Calculated properties

When an In atom (bonded to 5 O; to 6 O without the defect; 2.41 Å from the defect) at an O vacancy holding one H (charge +1; as H on metal; the missing O was bonded to 3 In and 1 Zn; nearest metals In at 2.1 Å, In at 2.2 Å, Zn at 2.2 Å, In at 2.4 Å and Ga at 2.9 Å) in amorphous mixed oxide of indium, gallium and zinc in the atomic proportions 3:1:1 is calculated with r2SCAN (remark: not checked against measurements; a learned potential made the glass; without the cell's charged background, about 0.2 eV higher per unit of positive charge; with the core hole its sign may differ), the initial-state In 1s binding-energy shift (relative to its element's mean in the defect-free film) is 0.37 eV and the initial-state In 1s binding-energy shift (relative to the same atom without the defect) is 0.48 eV.

We ran PBEsol on the band of the Si-O stretch of OH bonded to Si (one mode per cell) at the reacting site after the step O-HfCl(OH)2* + H2O → O-Hf(OH)3* + HCl (earlier: HfCl4 binds at O-H and loses Cl as HCl, then H2O replaces the grafted group's Cl with OH, releasing HCl (twice)) on α-cristobalite SiO2(101) slab bearing 4.9 single silanols (≡Si-OH) per square nanometer of surface (A_cell = 1.6 nm²) (remark: the product may have lower forms) and found that its mean length of the stretching bonds is 1.624 Å.

We ran r2SCAN+rVV10 on Se-substituted polar orthorhombic Hf0.5Zr0.5O2 (Pca2_1) with Se on 1.56% of the anion sites (mechanically free, single Hf16Zr16O63Se SQS, monodomain, long axis as 1, polarization as 3, sign of P taken from the fluorite reference) (remark: not checked against measurements) and found that its elastic constant C11 is 386 GPa, its elastic constant C22 is 390 GPa, its elastic constant C33 is 376 GPa, its elastic constant C23 is 130 GPa, its elastic constant C13 is 115 GPa and its elastic constant C12 is 151 GPa.

When an In atom (bonded to 5 O; 3.77 Å from the defect) at interstitial H (charge +1; as a hydroxyl; nearest metals In at 2.7 Å, In at 2.8 Å, Zn at 2.9 Å, Zn at 2.9 Å and Ga at 3.1 Å) in amorphous mixed oxide of indium, gallium and zinc in the atomic proportions 1:1:2 is calculated with LAK on r2SCAN geometries (remark: such values missed their lab check, which had only other elements; a learned potential made the glass), the quadrupole coupling C_Q of ¹¹⁵In is 140 MHz.

When an interstitial ruthenium atom (Ru_i) in tellurobismuthite (Bi2Te3) is calculated with DD-RSH-CAM, the distance from the Ru atom to its nearest neighbour, Te (charge +2) is 2.73 Å, the distance from the Ru atom to its nearest neighbour, Te (charge +1) is 2.84 Å and the distance from the Ru atom to its nearest neighbour, Te (charge 0) is 2.83 Å.

When a Ga atom (bonded to 5 O; 3.35 Å from the defect) at an O vacancy holding one H (charge -1; as H on metal; the missing O was bonded to 1 Ga and 3 Zn; nearest metals Zn at 1.7 Å, Zn at 1.9 Å, Ga at 2.2 Å, Zn at 2.6 Å and Ga at 3.2 Å) in non-crystalline Ga-Zn oxide of metal composition Ga:Zn = 1:1 is calculated with LAK on r2SCAN geometries (remark: such values missed their lab check; a learned potential made the glass; metals trap two of the electrons; the sign means little, as η is near 1), the quadrupole coupling C_Q of ⁷¹Ga is -7.9 MHz.

We ran rev-vdW-DF2//r2SCAN+rVV10 on the etch step (*C)2(*CF)CF + HF(g) → (*C)(*CF)CF2 + *CH (HF breaking the C-C back bond) on dimer-reconstructed diamond(100)-(2×1) capped with one F per dimer atom (1.01 nm² slab model) (remark: not checked against measurements) and found that its adsorption energy before reaction (negative if bound) is -0.07 eV and its reaction energy (from the separated reactants to the product) is 4.68 eV.

When the reaction Sc(Me-amd)Cp2(g) + 4 [Al(CH3)2Cl]2(g) → Al3Sc(s) + AlCp(g) + 4 Al(CH3)Cl2(g) + 19/2 C2H4(g) + 2 HCN(g) + 5 H2(g) (Me-amd: N,N'-dimethylacetamidinate) is calculated with RPBE//rev-vdW-DF2 (remark: this method missed its lab check, putting depositions too far uphill), the electronic reaction energy is 15.88 eV, the reaction free energy with each gas at 1 bar (200 °C) is 3.62 eV, the reaction free energy with each gas at 1 bar (300 °C) is 1.38 eV and the reaction free energy with each gas at 1 bar (400 °C) is -0.82 eV.

When an O atom (bonded to 2 In and 1 Zn; 3.08 Å from the defect) at an O vacancy holding two H (charge 0; as two H on metals; the missing O was bonded to 2 In and 1 Ga; nearest metals In at 1.8 Å, In at 2.1 Å, Ga at 2.9 Å, In at 3.2 Å and In at 3.5 Å) in amorphous mixed oxide of indium, gallium and zinc in the atomic proportions 10:1:1 is calculated with r2SCAN (remark: such values missed their lab check; a learned potential made the glass), the quadrupole coupling C_Q of ¹⁷O is 4.33 MHz and the field-gradient asymmetry η is 0.39.

When an interstitial hydrogen atom complexed with a substitutional yttrium impurity at the hafnium site (H_i–Y_Hf) in o-HfO2 (#29) (most stable configuration of each charge state) is calculated with HSE06 (remark: the supercell may bias an open shell's anisotropy; not checked against measurements), the slope of the formation energy with tensile biaxial strain in the (001) plane (charge +1, Fermi level at the valence band top) is -146 meV/% and the slope of the formation energy with tensile strain under uniaxial stress along [100] (charge +1, Fermi level at the valence band top) is -25 meV/%.

When an isolated 1.05 nm thick (10-11) slab of Re (#194) (10 atomic layers thick, both Re surface layers 0.35 Å above the subsurface layer as cut, current in the [1-210] direction at 300 K) is calculated with RPBE on rescaled r2SCAN geometries (remark: not checked against measurements), the ballistic conductance per width (Fermi level shifted by -0.2 eV) is 15.8 G₀/nm, the ballistic conductance per width (Fermi level shifted by -0.1 eV) is 15.7 G₀/nm, the ballistic conductance per width (Fermi level shifted by +0.1 eV) is 15.3 G₀/nm and the ballistic conductance per width (Fermi level shifted by +0.2 eV) is 16.5 G₀/nm.

We ran ωB97X-D3(BJ) on the pre-reaction complex of the gas-phase ligand exchange MoOF4 + Al(C2H5)3 → MoO(C2H5)F3 + Al(C2H5)2F (multiplicity = 1) and found that its Al-F distance (bond that the reaction forms) is 2.11 Å and its Al-F Mayer bond order (bond that the reaction forms) is 0.19.

When an In atom (bonded to 6 O; 3.34 Å from the defect) at an O vacancy holding one H (charge -1; as H on metal; the missing O was bonded to 2 In and 2 Zn; nearest metals Zn at 1.8 Å, In at 1.8 Å, Zn at 2.3 Å, In at 2.3 Å and Zn at 3.3 Å) in non-crystalline In-Zn oxide of metal composition In:Zn = 2:1 is calculated with r2SCAN (remark: not checked against measurements; a learned potential made the glass; the structure isn't a minimum in HSE06; it may ionize in a larger cell; metals trap two of the electrons, and in HSE06 such forms are almost never as stable as charge +1; without the cell's charged background, about 0.2 eV higher per unit of positive charge; with the core hole its sign may differ), the initial-state In 1s binding-energy shift (relative to its element's mean in the defect-free film) is 0.12 eV and the initial-state In 1s binding-energy shift (relative to the same atom without the defect) is 0.20 eV.

When a phosphorus-site vacancy complexed with a substitutional carbon impurity at the phosphorus site (V_P–C_P) in ZB InP (charge +1, spin 1/2, about Cs symmetry, nucleus: In with 4 P at 2.55 to 2.59 Å, 4.11 Å from the atom with the most spin, mean of 2 alike) is calculated with r2SCAN on HSE06 geometries (remark: this charge is never the stable one), the net spin on the atom (in its Voronoi cell) is 0.008 electrons.

We ran LAK on r2SCAN geometries on an O atom (bonded to 4 In at 2.08 to 2.27 Å) in non-crystalline In-Zn oxide of metal composition In:Zn = 5:1 (no defects, quench #4) (remark: such values missed their lab check; a learned potential made the glass) and found that its quadrupole coupling C_Q of ¹⁷O is -1.87 MHz.

We ran TASK on an O vacancy with added N near the interface of HfO2/SiO2 on Si0.75Ge0.25(001) strained to Si (0.1 Å into the amorphous SiO2 from interface 1, the upper (001) face of Si0.75Ge0.25 against SiO2) (remark: one site in one model; one charge is only metastable; the same calculation in HSE06 missed its lab check) and found that its transition level above valence band of Si0.75Ge0.25 (+1/0) is -0.97 eV.

When the etch step CF3(g) → CF3 (on the site's neighbour Si), with none of the surface's bonds parted (the first reaction of CF3• near the Si-Si back bond of (*Si)2(*SiF)SiF) on Si(100)(2×1) with two F atoms per dimer (one on each Si) (1.18 nm² slab model) is calculated with r2SCAN+rVV10 (remark: this method missed its lab check on barriers; another bond may react more easily; semilocal DFT tends to lower or remove radicals' barriers), the activation barrier (from the adsorbed state) is 0.34 eV, the transition-state energy (relative to the separated reactants) is 0.04 eV, the reverse barrier is 0.31 eV and the overall barrier (largest rise from any state to a later one) is 0.34 eV.

We ran DD-PBE0 on HSE06 geometries on a substitutional titanium impurity at the silicon site complexed with a substitutional beryllium impurity at the silicon site (Ti_Si–Be_Si) in 4H-SiC (4H polytype, charge -1, spin 1/2, on the hexagonal site of Si and the quasi-cubic site of Si, about C1 symmetry, nucleus: Si with 4 C at 1.86 to 1.90 Å, 1.86 Å from the atom with the most spin, the 3rd highest in isotropic coupling's size of 3 such) (remark: the isotropic part lacks core polarization) and found that its isotropic ²⁹Si hyperfine coupling a is 21.5 MHz and its axial ²⁹Si hyperfine coupling b (A∥ = a + 2b) is 0.52 MHz.

We ran HSE06 ΔSCF on r2SCAN geometries on F on O's site next to Zr on La's site in hexagonal La2O3 (P-3m1) (charge 0, on the O site with 6 La at 2.73 Å, atom: F with 5 La at 2.62 to 2.91 Å, 6 O at 2.95 to 3.20 Å and 1 Zr at 3.34 Å, part of the defect) (remark: such values missed their lab check, which had only other elements) and found that its core-level F 1s binding-energy shift (relative to F on O's site at charge +1) is -0.46 eV.

We ran transition-state theory on PBEsol on a single Au adatom on Rh(111) under 1.5% of biaxial tension (remark: not checked against measurements) and found that its rate per path of hopping in the easiest direction (25 °C) is 4.3e+09 s⁻¹, its rate per path of hopping in the easiest direction (100 °C) is 1.3e+10 s⁻¹ and its rate per path of hopping in the easiest direction (250 °C) is 4.8e+10 s⁻¹.

When gaseous P(vinyl)2 (name: divinylphosphorus) is calculated with binary-encounter-Bethe (BEB) theory on G0W0 levels//ωB97X-D3(BJ) (remark: not checked against measurements), the total electron-impact ionization cross section at 8 eV is 0.0530 Å², the total electron-impact ionization cross section at 10 eV is 0.371 Å², the total electron-impact ionization cross section at 12 eV is 1.23 Å², the total electron-impact ionization cross section at 15 eV is 3.07 Å², the total electron-impact ionization cross section at 20 eV is 6.26 Å² and the total electron-impact ionization cross section at 30 eV is 10.8 Å².

We ran rev-vdW-DF2 on the reaction 5 Ta(CH3)3Cl2(g) + 25/3 NH3(g) → Ta5N6(s) + 7/6 N2(g) + 15 CH4(g) + 10 HCl(g) (remark: this method missed its lab check, putting depositions too far uphill) and found that its electronic reaction energy is -11.41 eV, its reaction free energy with each gas at 1 bar (200 °C) is -18.43 eV, its reaction free energy with each gas at 1 bar (300 °C) is -19.61 eV and its reaction free energy with each gas at 1 bar (400 °C) is -20.77 eV.

When an O atom (neighbours Ga at 1.95 Å (which has 4 O), Ga at 1.99 Å (4 O), Zn at 2.11 Å (5 O), In at 2.33 Å (5 O); 1.64 Å from the defect) at an O vacancy (charge +2; the missing O was bonded to 2 In, 1 Ga and 1 Zn; nearest metals Ga at 1.6 Å, Zn at 1.9 Å, In at 2.5 Å, In at 2.7 Å and In at 3.3 Å) in amorphous In-Ga-Zn oxide (In:Ga:Zn = 2:1:2) (1 eV broadening, energy scale calibrated to ZnO's measured peak) is calculated with r2SCAN with a full core hole (remark: such values missed their lab check; a learned potential made the glass; includes a lasting rearrangement of the glass), the onset of the O K-edge absorption (where the cross-section reaches 0.25 Mb) is 531.67 eV, the centroid of the O K-edge absorption (over 528 to 548 eV) is 538.70 eV, the peak energy of the O K-edge absorption (1st of 2 peaks) is 532.9 eV and the peak energy of the O K-edge absorption (2nd of 2 peaks) is 545.4 eV.

When the reaction Si-C + HCl → Si-Cl + H-C of one molecule with one Si-C bond in hydrogenated amorphous silicon carbide (SiC:H) with 42% H (modelled as Si40C44H60) (at one 1.89 Å bond picked for a low product, with the attacked Si bonded to 4 C, and the leaving C to 1 H and 3 Si at angles of 84°, 113° and 116° to the bond) is calculated with r2SCAN+rVV10 (remark: this method missed its lab check on reaction energies; the glass is a bond-switching model), the free energy of reaction (each gas at 1 bar, 25 °C) is -1.06 eV, the free energy of reaction (each gas at 1 bar, 400 °C) is -0.48 eV and the free energy of reaction (each gas at 1 bar, 900 °C) is 0.29 eV.